DFT results

r2SCAN+rVV10 gives an unsupported 6-cation-layer ZrO2 (-111) slab cleaved from the monoclinic P21/c phase (1 substitutional Sr (Zr site, central layers) and 1 V_O per 44 Å² supercell, clean slab) (remark: not checked against measurements) an effective coordination number averaged over Sr sites of 6.4, an average bond length d_avg at the Sr site of 2.453 Å, an average Bader charge on the strontium atoms of 1.60 e, a minimum distance r_min from Sr to the O vacancy site of 1.68 Å and an average change in bond vectors far from the dopants of 0.05 Å. r2SCAN+rVV10 gives a free-standing (001) film of 6 cation layers cut from polar orthorhombic (Pca21) Hf0.5Zr0.5O2 (polar axis c, Hf and Zr in alternate planes, 1×2 cell, with 2 × (OH⁻ added on the positive face and H⁺ added on the negative face), doped with 1 Sr for Hf and 1 O vacancy per 53 Å² cell, dopants in the outermost cation layer at the polarization's positive face) (remark: not checked against measurements; includes a lasting rearrangement of the host) an effective coordination number averaged over Sr sites of 6.8, an average bond length d_avg at the Sr site of 2.629 Å, an average Bader charge on the strontium atoms of 1.66 e, a minimum distance r_min from Sr to the O vacancy site of 1.59 Å and an average change in bond vectors far from the dopants of 0.01 Å.